First-principles data

NaAgAl2O4 (Pc) / HSE06 / V/N 13 Å³ per atom
CuMg2AlTe4 (I-4) / HSE06+D3 / V/N 29 Å³ per atom
Cs4NiPtAs4 (Pnnm) / r²SCAN / V/N 33 Å³ per atom
CsTi3Sn2Sb3 (P6/mmm) / r2SCAN+rVV10 / V/N 27 Å³ per atom
Co3IrSb4S4 (R3) / r²SCAN / V/N 17 Å³ per atom
ZrIn2 (I41/amd) / r²SCAN / V/N 22 Å³ per atom
SrTi3O7 (Cm) / r²SCAN / V/N 12 Å³ per atom
InAl4N5 (I-4) / r²SCAN / V/N 11 Å³ per atom
NaMo3Se3 (P63/mmc) / r2SCAN+rVV10 / V/N 22 Å³ per atom
RaCd30S31 (R-3) / r2SCANh / V/N 21 Å³ per atom
Sr5Sb2O2 (Pnma) / r²SCAN / V/N 30 Å³ per atom
Rh3AgSn2 (P-3m1) / r²SCAN / V/N 16 Å³ per atom